Calculated properties

* orthorhombic NaSbO3 (Cmcm): r²SCAN elastic shear modulus 56 GPa, Young's modulus 141 GPa
* monoclinic Ru2Ba3P4 (C2/m): r²SCAN mass per unit volume 5.07 g/cm³, energy above the convex hull of competing phases 260 meV per atom, cohesive energy 4.47 eV/atom, electronic DOS g(EF) 0.55 per eV per atom
* monoclinic ZrIn2BaSe6 (C2): r²SCAN mass per unit volume 5.03 g/cm³, energy above the convex hull of competing phases 28 meV per atom, cohesive energy 4.10 eV/atom
* tetragonal As4Te6 (I-4): r2SCAN+D4 magnetic moment per atom 0.00 μ_B/atom
* trigonal SnTi9Si2C6 (P-3m1): r²SCAN elastic shear modulus 124 GPa, Young's modulus 303 GPa
* triclinic V2Ba2Se5 (P-1): r²SCAN mass per unit volume 5.11 g/cm³, energy above the convex hull of competing phases 51 meV per atom, cohesive energy 4.46 eV/atom
* MgNi5As4 (I41md): r2SCAN+rVV10 average volume per atom 14.0 Å³ per atom
* Si2N3H (P63/m): r2SCAN+rVV10 mass per unit volume 2.23 g/cm³, energy above the convex hull of competing phases 68 meV per atom, cohesive energy 5.46 eV/atom
* TaSn (P-3m1): r²SCAN formation enthalpy 0.03 eV/atom
* tetragonal CdCuAgGeSe4 (I-4): r2SCAN+rVV10 calculated smallest direct gap 0.13 eV
* orthorhombic Mg4CN4 (Pnma): diffusion Monte Carlo on cohesion (with LDA's fixed nodes) atomisation energy per atom calculated with diffusion QMC 4.43 eV/atom
* tetragonal Fe2CuO2F4 (P42/mnm), transition: Néel: HSE06 fit to orders, Monte Carlo Néel temperature TN from a fit to HSE06 energies of magnetic orderings 207 K
* cubic Co2VLi (Fm-3m): PBEsol formation enthalpy -0.03 eV/atom
* CaCd7Al4As4S8 (R3m): r2SCAN+rVV10 magnetic moment per atom 0.00 μ_B/atom
* orthorhombic NiTaB (Cmcm): r²SCAN magnetic moment per atom 0.00 μ_B/atom
* BaYAgTe3 (Cmcm): r2SCAN+rVV10 K0 41 GPa
* Cd2TeS (I-42d), (102) surface: r2SCAN+rVV10 surface energy 0.45 J/m^2
* tetragonal WSr3Te5 (I4/mcm): r²SCAN average volume per atom 34.6 Å³ per atom
* Mn3FeV2F12 (P2): r2SCAN+U largest atomic magnetic moment 4.26 Bohr magnetons, saturation magnetisation μ_0M_s 0.68 T, min(E_non-FM) − EFM -10 meV per magnetic atom
* trigonal Co3KO4 (P3121): r2SCAN+U calculated smallest direct gap 1.53 eV
* trigonal ordered InSb0.5As0.5 (P3m1): r2SCAN+rVV10 K0 51 GPa
* rhombohedral FeNbHf2 (R-3m): r²SCAN average volume per atom 18.5 Å³ per atom
* trigonal Ni3ZnO4 (P-3m1): r2SCAN+U mass per unit volume 6.83 g/cm³, energy above the convex hull of competing phases 28 meV per atom
* cubic GaFe3O6 (Ia-3): r2SCAN+U formation enthalpy -1.78 eV/atom